DFT results

| formula | space group | system | method | remark | heat of formation [eV/atom] |
|---|---|---|---|---|---|
| InHg₂CsTe₄ | #23 | - | HSE06 | - | -0.56 |
| GaCoPdHf | #216 | - | SCAN | doubtful: it includes the strain energy of another functional's geometry | -0.69 |
| In₆N₄PAs | #156 | - | mBEEF | - | 0.07 |
| C2H6Cl2SO | P21 | - | rVV10 | - | -0.33 |
| Ce2FeO4 | I4/mmm | - | PBEsol | - | -2.65 |
| BiTaO₄ (bismuth tantalate) | #63 | - | PBEsol | - | -2.11 |
| Hf₆N₆TeS₂ | #162 | - | HSE06 | - | -1.71 |
| BaCa3O4 | Pm-3m | - | r2SCAN | - | -2.96 |
| CoMoNb | #8 | ordered variant in Cm | LDA | doubtful: it includes the strain energy of another functional's geometry | 0.08 |
| PtRh₂ScB | #123 | - | mBEEF | doubtful: it includes the strain energy of another functional's geometry | -0.89 |
| Bi₂Sc₂Rb₂Te | #139 | - | optB88-vdW | - | -0.71 |
| ZnCd₃S₃Se | #123 | - | PBEsol | - | -0.47 |
| TiFe4In | F-43m | - | OFR2 | doubtful: it includes the strain energy of another functional's geometry | -0.16 |
| Co₄FeTi | #216 | - | r2SCAN | doubtful | -0.16 |
| Al₂Y₆O | #225 | - | LDA | - | -0.94 |
| Zr₇HfSi₈ | #8 | - | r2SCAN | - | -0.97 |
| CuCoBa₂N₂ | #47 | - | MACE-MPA-0 (machine-learned potential) | - | -0.33 |
| Mg₄YLaCa₂Si₄ | #12 | - | r2SCAN | - | -0.45 |
| MoCo3Si5 | P3m1 | - | LDA | doubtful: it includes the strain energy of another functional's geometry | -0.53 |
| ZrHfSiGe | #11 | - | r2SCAN | - | -0.85 |
| VZr₃C₂P₂ | #164 | - | r2SCAN | - | -1.10 |
| Al₃PdIr₂Zr₃ | #189 | - | PET-OMat-S (machine-learned potential) | - | -0.89 |
| GaRuCr | #156 | - | PBEsol | doubtful | -0.10 |
| Nb₂GaC (niobium gallium carbide) | #160 | - | PBEsol | - | -0.61 |